First-principles data

| formula | symmetry | method | mean atomic volume [Å3/atom] |
|---|---|---|---|
| BaSr2Al2Ge2 (barium strontium aluminum germanide) | Immm | DFT (r2SCAN) | 29.6 |